Crystal, Space group, System, Theory, Remark, net spin magnetisation per cell [μB], Largest local magnetic moment (spin contribution) [μB]
Ba₂ZnTeO₆, I4/mmm, "Rb dopant on a Ba site (RbBa), on 1 of 6 sublattice sites", PBEsol, doubtful, 0.308, 0.022